Computed values

1. Ca2GaIO6 (space group R3): SevenNet-0 (machine-learned potential) Hill-averaged shear modulus G_H 27.78 GPa, Young's modulus (Voigt–Reuss–Hill average) 71.11 GPa, single-crystal elastic constant C11 122.2 GPa, single-crystal elastic constant C12 50.71 GPa, single-crystal elastic constant C13 28.57 GPa, single-crystal elastic constant C33 61.82 GPa
2. AsSe2S3F (space group P1): rVV10 (remark: without LO-TO splitting) top zone-centre optical mode 441 cm⁻¹
3. BaCaAg2P2 (space group P-3m1): r2SCAN ω_max(Γ) of the simulation cell 286.8 cm⁻¹
4. Li4ZrS4 (space group I-42m): PET-OMAD-S+D3(BJ) (machine-learned potential) frequency of the lowest Γ-point optical mode (negative values denote imaginary frequencies) 113.1 cm⁻¹